Calculated properties

According to r²SCAN, decohesion between adjacent (10$\bar{1}$1) planes in silicon nitride (Si$_{3}$N$_{4}$) in P6$_{3}$/m (β-Si3N4-type structure, cut between atomic planes 0.26 Å apart, with N outermost on both sides) (remark: not checked against measurements) has an unrelaxed work of separation (both surfaces combined) of 7.86 J m⁻², a σ$_{max}$ of the rigid traction–separation curve of 62.7 GPa, an opening displacement at peak traction of 0.45 angstrom and a rigid W$_{sep}$ per broken bond of 4.48 eV.

At the ωB97M-V//ωB97X-D3(BJ) level, the gas-phase dissociative electron attachment e⁻ + MoCl3(NMe2) → MoCl3 + NMe2⁻ (remark: not checked against measurements) shows a thermochemical threshold at 0 K of 2.30 eV.

According to ωB97M-V//ωB97X-D3(BJ), the gas-phase dissociative ionization e⁻ + Ru(acac) → Ru + acac⁺ (rearranged) + 2 e⁻ (acac: acetylacetonato) (remark: not checked against measurements; a ground state's spin is unsure; an atom's spin-orbit lowering may be too small) has a thermochemical threshold at 0 K of 11.75 eV.

At the r2SCAN with a full core hole level, an O atom (neighbours Zn at 1.92 Å (which has 4 O), Zn at 1.94 Å (4 O), Zn at 2.12 Å (4 O), In at 2.12 Å (5 O)) in amorphous InGaZnO4 (cooled at 3 K/ps) (defect-free, quenched sample 4, 1 eV broadening, energy scale calibrated to ZnO's measured peak) (remark: not checked against measurements; a learned potential made the glass) shows a σ$_{abs}$ at the only O K-edge peak of 1.34 Mb.

According to r2SCAN+rVV10//rev-vdW-DF2, SiHBr adsorbed on Si-terminated tetragonal MoSi2(112) (remark: the same calculation in rev-vdW-DF2 missed its lab check) has an E$_{form}$ (ref. SiH$_{4}$(g), HBr(g), H$_{2}$(g)) of -1.63 eV.

At the LAK on r2SCAN geometries level, an In atom (bonded to 5 O; 3.56 Å from the defect) at interstitial H (charge -1; as a hydroxyl; nearest metals Zn at 2.3 Å, Zn at 2.6 Å, Zn at 2.6 Å, Zn at 2.6 Å and Zn at 2.7 Å) in amorphous In-Zn oxide (In:Zn = 1:2) (remark: such values missed their lab check, which had only other elements; a learned potential made the glass; it may ionize in a larger cell; metals trap two of the electrons, and in HSE06 such forms are almost never as stable as charge +1; the sign means little, as η is near 1) shows an indium-115 quadrupolar coupling C_Q of 153 MHz.

According to PBE0-D3(BJ) on r2SCAN+rVV10 geometries, the reaction Si-O + H2 → Si-H + H-O of one molecule with one Si-O bond in H-containing amorphous SiOCN (11 at.% H, simulated as Si$_{40}$O$_{40}$N$_{18}$C$_{10}$H$_{14}$) (at one 1.68 Å bond picked for a low transition state, with the attacked Si bonded to 2 O, 1 N and 1 C, and the leaving O to 2 Si at an angle of 153° to the bond) (remark: the glass is a bond-switching model) has a theoretical E$_{LUMO}$ − E$_{HOMO}$ at Γ for the starting cell without the molecule of 6.46 eV, a theoretical E$_{g}$(Γ) of the cell in the reactant complex of 6.54 eV, a theoretical HOMO–LUMO gap of the transition-state cell at Γ of 6.53 eV and a theoretical Γ-point band gap of the product supercell of 6.49 eV.

According to PBE0-D3(BJ)/SMD//B3LYP-D4, the In-O hydrolysis step in acidic wet etching of In$_{2}$O$_{3}$ (modeled by the InF$_{2}$(H$_{2}$O)-OIn(OH)$_{2}$(H$_{2}$O) cluster) with aqueous H$_{3}$O⁺ (hydrolysis in 1 M etchant with 3 extra explicit solvent waters) (remark: this method missed its lab check; the change with temperature is unreliable; the metal has fewer neighbors than in many solids, so may react far more easily than its film; the metal may hold too few waters; ωB97M-V's barriers on metals are below measured ones; forms with a further bridge, which can be much lower, were left out) has a log10 of the Eyring rate constant per bond (s⁻¹) at 80 °C and 1 M etchant of 6.2 and a log10 of the Eyring rate constant per bond (s⁻¹) at 160 °C and 1 M etchant of 7.3.

At the r²SCAN level, an In atom (bonded to 6 O; 3.97 Å from the defect) at an O vacancy holding two H (charge 0; as two H on metals; the missing O was bonded to 3 In and 1 Zn; nearest metals In at 2.1 Å, In at 2.2 Å, Zn at 2.3 Å, In at 3.1 Å and In at 3.2 Å) in amorphous phase of In-Ga-Zn-O with 10:1:1 cation stoichiometry (remark: not checked against measurements; a learned potential made the glass; with the core hole its sign may differ) shows an initial-state In 1s core-level binding energy shift relative to the In average in the defect-free film of -0.10 eV and an In 1s BE shift (initial state only, same atom, defective minus pristine) of 0.12 eV.

According to HSE06, wurtzite GaN doped with 16.7% In on the cation sites (relaxed lattice parameters and positions (zero stress), one Ga$_{40}$In$_{8}$N$_{48}$ SQS, no configurational averaging) (remark: not checked against measurements) has a static dielectric tensor component ε$_{11}$ = ε$_{22}$ at constant strain (3 ∥ c) of 9.71 and a low-frequency dielectric constant for E ∥ c, clamped cell of 10.82.

At the r2SCAN+rVV10 level, a free-standing θ-Al$_{2}$O$_{3}$(001) slab (C2/m) with 6 cation layers (Miller indices referred to a 11.8 × 2.9 × 5.6 Å cell, 2×1 surface cell, 1 H$_{2}$O adsorbed per 34 Å² cell on each surface) (remark: not checked against measurements; sensitive to the arrangement of H) shows a magnitude of the vacuum-level offset between the two faces of 0.00 eV and an ionization energy shift with respect to the bare film (referenced to the bulk band edge, average of both faces) of -1.15 eV.

According to r2SCAN on HSE06 geometries, the hydrogen–boron complex ($\mathrm{H_{i}}$–$\mathrm{B_{C}}$) in 4H-silicon carbide (4H polytype, charge -1, spin 1/2, on the quasi-cubic site of C, about Cs symmetry, nucleus: C with 4 Si at 1.87 to 1.89 Å, 3.4 Å from the atom with the most spin, mean of 2 alike) (remark: this charge is never the stable one) has a N↑ − N↓ in the atom's Voronoi cell of 0.008 electrons.

According to r²SCAN, a free-standing 1.32 nm diameter [110] nanowire of Ag in Fm-3m (23 atoms per repeat) has a N(E$_{F}$) of 0.265 states/(eV atom).

At the ωB97X-D3(BJ) level, the gas-phase metathesis of ZrCl$_{4}$ with SiH$_{3}$N(CH$_{3}$)$_{2}$ to form Zr(N(CH$_{3}$)$_{2}$)Cl$_{3}$ and SiH$_{3}$Cl shows a Zr-N bond length in the first product (bond formed by the reaction) of 1.97 angstrom, a Mayer bond order of the first product's new zirconium–nitrogen bond of 1.11, a q_Zr (Hirshfeld, product 1) of 0.63 e, a d(Si–Cl) of the new bond in the second product of 2.05 angstrom, a Mayer bond index for the Si-Cl bond formed in the second product of 1.13 and a Hirshfeld charge on Si in the second product of 0.34 e.

According to transition-state theory on optB88-vdW//r2SCAN+rVV10, the reaction HfCl4 → HfCl3* + Cl* at a full inhibitor layer of butanethiol (bound by BuSH → C4H9S* + H*; 2.5 per nm²), less one molecule per cell, on bare (100) face of TiC (1.21 nm² periodic slab, gas held at 10 Pa) (remark: not checked against measurements; with estimated vibrations) has an Arrhenius activation energy of the reaction from the adsorbed state at 250 °C of 1.18 eV, a log10(k/s⁻¹) from the adsorbed state at 250 °C of 1.8, a log k$_{b}$ (base 10, backward reaction, s⁻¹) at 250 °C of 11.7 and a log10 of forward reaction events per site per second at 250 °C, disregarding the reverse reaction of 1.8.

At the HSE06 level, the hydrogen–silicon complex ($\mathrm{H_{i}}$–$\mathrm{Si_{Ga}}$) in alpha-gallium(III) nitride (lowest-energy configuration for each charge state) (remark: not checked against measurements) shows a relaxation volume ΔV$_{rel}$ of the 0 charge state of -2.7 Å3, a dE_f/dε for biaxial strain in the (001) plane, tension positive, q = 0 of 84 meV/%, a lowest slope of formation energy vs. tensile strain among defect orientations, uniaxial stress along [100], charge 0 of 11 meV/% and a strain derivative of the defect formation energy for uniaxial stress along [100] (tensile strain positive), charge state 0, maximum over defect orientations of 37 meV/%.

At the rev-vdW-DF2 level, CF$_{3}$C(O)$_{2}$CC(CF$_{3}$)O* on Rh(211) shows a nearest surface Rh distance from adsorbate O of 2.02 angstrom, a nearest surface Rh distance from adsorbate C of 2.05 angstrom, a length of the longest O-C bond within the adsorbed species of 1.42 angstrom, a d$_{max}$(C-C) within the adsorbate of 1.58 angstrom and a length of the longest C-F bond within the adsorbed species of 1.38 angstrom.

At the scalar-relativistic MP2 level, an isolated pair of neutral N and Os atoms (lowest electronic state found, head-on collision, by centre-of-mass energy) (remark: not checked against measurements; lacks spin-orbit coupling, which matters here) shows a distance of closest approach at 1 eV of 1.269 angstrom, a distance of closest approach at 3 eV of 1.240 angstrom, a distance of closest approach at 10 eV of 1.161 angstrom, a distance of closest approach at 30 eV of 1.033 angstrom and a distance of closest approach at 100 eV of 0.846 angstrom.

At the r2SCAN+rVV10 level, single Rh atom on freestanding pristine monolayer 1H-MoTe$_{2}$ (adsorption geometry, 63-atom sheet under periodic boundary conditions) shows a HOMO energy relative to the vacuum level on the atom's side of -4.81 eV and an energy of the lowest unoccupied state referenced to the atom-side vacuum level of -4.52 eV.

At the scalar-relativistic PBE0 level, a two-atom system of uncharged B and Mo in free space (vs. E$_{cm}$, classical scattering on the repulsive part of V(r), lowest state found) (remark: not checked against measurements) shows a transport cross-section σ$_{tr}$ at E = 100 eV of 2.34 Å², a transport cross-section σ$_{tr}$ at E = 300 eV of 1.34 Å², a transport cross-section σ$_{tr}$ at E = 1000 eV of 0.609 Å² and a transport cross-section σ$_{tr}$ at E = 3000 eV of 0.260 Å².

At the LDA level, planar-constrained hexagonal h-AlN with 25% of the cations replaced by Mg and 12.5% by Ta (relaxed lattice parameters and positions (zero stress), one Al$_{30}$Mg$_{12}$Ta$_{6}$N$_{48}$ SQS, no configurational averaging) (remark: not checked against measurements) shows an energy above the wurtzite phase of 15.6 meV per formula unit.

According to transition-state theory on optB88-vdW//r2SCAN+rVV10, the reaction Si-H* + SnCl4 → Si-Cl* + SnHCl3 on H-terminated Si(110) (one H per top-layer Si atom) (1.25 nm² periodic slab, gas held at 10 Pa) (remark: r2SCAN+rVV10 missed its lab check on sticking probabilities) has an Arrhenius activation energy of the reaction from the adsorbed state at 250 °C of 1.23 eV, a log10(k/s⁻¹) from the adsorbed state at 250 °C of 0.3, a log k$_{b}$ (base 10, backward reaction, s⁻¹) at 250 °C of -1.2 and a log10 of the reaction probability at 250 °C of -12.2.

According to PBE0-D3(BJ)//ωB97X-D3(BJ), the gas-phase dissociative electron attachment e⁻ + MoOCl(OEt) → MoCl(OEt) + O⁻ (remark: not checked against measurements) has a thermochemical threshold at 0 K of 5.15 eV.

At the r2SCAN+rVV10 level, initially bare diamond(100), with symmetric dimers (2×1), after adsorbing 4.0 H per nm² (1.01 nm² cell) (remark: r2SCAN+rVV10's magnetism here may be an artefact; this method missed its lab check on level shifts) shows a vacuum level shift relative to the unmodified surface, referenced to the electrostatic potential deep in the slab of -0.74 eV.